gaseous CaO, name: calcium monoxide by binary-encounter-Bethe (BEB) theory on Hartree-Fock orbitals with an ωB97M-V threshold (remark: not checked against measurements) -> total electron-impact ionization cross section at 8 eV 0.598 Å²
gaseous ZnH, name: zinc monohydride by binary-encounter-Bethe (BEB) theory on G0W0 levels//ωB97X-D3(BJ) (remark: not checked against measurements) -> total electron-impact ionization cross section at 8 eV 0.0370 Å², total electron-impact ionization cross section at 10 eV 0.383 Å², total electron-impact ionization cross section at 12 eV 0.736 Å², total electron-impact ionization cross section at 15 eV 1.37 Å², total electron-impact ionization cross section at 20 eV 2.23 Å², total electron-impact ionization cross section at 30 eV 3.30 Å²